Sn$_{2}$TeSe$_{3}$ in Pm by r²SCAN+rVV10 -> F$_{vib}$(50 K) 22 meV atom⁻¹, F$_{vib}$(100 K) 16 meV atom⁻¹, F$_{vib}$(200 K) -10 meV atom⁻¹, F$_{vib}$(298 K) -47 meV atom⁻¹, F$_{vib}$(600 K) -205 meV atom⁻¹, F$_{vib}$(1000 K) -474 meV atom⁻¹
CsSmSiS$_{4}$ in P2$_{1}$2$_{1}$2$_{1}$ by r²SCAN+rVV10 -> F$_{vib}$(50 K) 40 meV atom⁻¹, F$_{vib}$(100 K) 35 meV atom⁻¹, F$_{vib}$(200 K) 16 meV atom⁻¹, F$_{vib}$(298 K) -13 meV atom⁻¹, F$_{vib}$(600 K) -142 meV atom⁻¹, F$_{vib}$(1000 K) -372 meV atom⁻¹